Computed values

[DFT-PBEsol] EuSi2 (europium disilicide) (No. 191) (remark: not the ground state; doubtful: differences from other cells or methods may come from unequal k-meshes, smearings or other settings; without LO-TO splitting): maximum zone-center phonon frequency (no LO-TO splitting) = 431 cm⁻¹
[r²SCAN+rVV10] MgO5Zr2 (No. 63) (remark: doubtful): directionally averaged hole effective mass (harmonic mean) = 1.191 m_e